Computed values

* BaSr3Te4 (Pm-3m, no. 221): DFT-PBE (remark: doubtful: it includes the strain energy of another functional's geometry) mixing enthalpy with respect to Fm-3m BaTe and Fm-3m SrTe 21.79 meV per atom